- fcc Ir symmetric tilt Σ5 (210)/[001] GB with Si solute, interstitial site of lowest energy, 1 impurity atom per 0.83 nm²: DFT-r2SCAN (remark: this method missed its lab check) energy of the segregated solute minus that of the solute on a substitutional site in bulk Ir -0.82 eV